First-principles data

Within r2SCAN+rVV10, Tl2HfCl6 (R-3) is found to have a heat of formation of -1.84 eV per atom.

Within DFT-r2SCAN, Li2PbSiO4 (Pmn21) is found to have a heat of formation of -2.34 eV per atom.

Bi2InAlSe6 (R3m) was studied in optB86b-vdW, where its heat of formation equals -0.48 eV per atom.

Within DFT-r2SCAN, inverse Heusler Fe2NiSi is found to have a heat of formation of -0.30 eV per atom.

Within DFT-r2SCAN, BAsO4 (P2/c) is found to have a heat of formation of -1.79 eV per atom.

Within DFT-r2SCAN, MgSnN2 (I-42d) is found to have a heat of formation of -0.48 eV per atom.

LiPo (Fm-3m) was studied in r2SCAN+rVV10, where its heat of formation equals -0.47 eV per atom.

Within DFT-r2SCAN, Ca2NiAs (Cmcm) is found to have a heat of formation of -0.68 eV per atom.

NaO2H (P21) was studied in DFT-HSE06, where its heat of formation equals -0.83 eV per atom.

Within DFT-PBE, SrBi (P63/mmc) is found to have a heat of formation of -0.84 eV per atom.

Within DFT-r2SCAN, PdCu2H2 (I4/mmm) is found to have a heat of formation of 0.07 eV per atom.

Within DFT-r2SCAN, LiSrBi2 (P4/nmm) is found to have a heat of formation of -0.66 eV per atom.

Within DFT-r2SCAN, RhHg2 (P4/mmm) is found to have a heat of formation of -0.05 eV per atom. As measured, it has a formation enthalpy of -13.6 kcal/mol (vapour pressure).

Within r2SCAN+rVV10, Hg3ZrSe2Br6 (C2/c) is found to have a heat of formation of -0.92 eV per atom.

Within rev-vdW-DF2, ZrBrCl2 (Cmcm) is found to have a heat of formation of -1.76 eV per atom.

HgSn(BO3)2 (R-3) was studied in DFT-r2SCAN, where its heat of formation equals -1.93 eV per atom.